Calculated properties

r2SCAN predicts that NdIr2Si2 [I4/mmm] has an average Bader volume per Nd atom of 18.0 Å3, an average Bader volume per Ir atom of 21.3 Å3 and an average Bader volume per Si atom of 12.4 Å3. r2SCAN predicts that Rb2KHg3F12 [C2/m] has an atomic volume of 18.8 Å³ per atom. r2SCAN gives orthorhombic Sr₂Zn₂In [Cmmm] a Sr 4d partial density of states at the Fermi level per eV per Sr atom of 0.56, a Zn 3d partial density of states at the Fermi level per eV per Zn atom of 0.005, an In 5s partial density of states at the Fermi level per eV per In atom of 0.036 and an In 5p partial density of states at the Fermi level per eV per In atom of 0.64. r2SCAN predicts that L21 Co₂HfSi has a Re εr at 633 nm wavelength of 20 and an ε2 at 633 nm of 8.4. r2SCAN+U gives tetragonal Rb₂KCrF₆ [I4/m] an electron effective mass for density of states calculations of 4.1 m₀, a Nc at 300 K of 2.1e+20 per cm³, a splitting between the lowest CB and the next like-spin CB of 0.00 eV, an energy separation to the opposite-spin conduction band minimum of 0.86 eV, a hole DOS effective mass of 21 m₀ and a Nv at 300 K of 2.4e+21 per cm³. r2SCAN predicts that tetragonal La₄W₃N₁₀ [I4/mmm] has an average Bader volume per La atom of 18.4 Å3, an average Bader volume per W atom of 9.2 Å3 and an average Bader volume per N atom of 12.8 Å3. HSE06 gives tetragonal GdRuIrSi₂ [I4̄m2] a computed band gap of 0.00 eV. r2SCAN predicts that orthorhombic RhIr₂Al₈ [Immm] has a reflectance at a wavelength of 450 nm of 43 %, a reflectance at a wavelength of 550 nm of 43 %, a reflectance at a wavelength of 633 nm of 49 % and a reflectance at a wavelength of 650 nm of 50 %.